Simulation summary

SiO<sub>2</sub>(101) surface (α-cristobalite) bearing 4.9 OH/nm² as single silanols, reaction O-H* + Mo(NtBu)2(NMe2)2 → O-Mo(NtBu)(NHtBu)(NMe2)2* (addition across a double bond), 1.63 nm² surface cell
functional: RPBE//r2SCAN+rVV10
remark: not checked against measurements
adsorption energy before reaction (negative if bound): 0.39 eV
reaction energy (from the separated reactants to the product): 0.62 eV
reaction energy (from the separated reactants to the product, at the best site found): 0.70 eV

4H-SiC(0001), with one H on each top Si atom, reaction Si-H* + MoO2Cl2 → Si-MoO2Cl* + HCl (ligand exchange on a hydrogen-ended surface), 0.98 nm² cell
functional: r2SCAN+rVV10
remark: not checked against measurements; on the hexagonally stacked one of this polytype's two terraces
adsorption energy before reaction (negative if bound): -0.26 eV
reaction energy (from the separated reactants to the separated products, at the best site found): 1.30 eV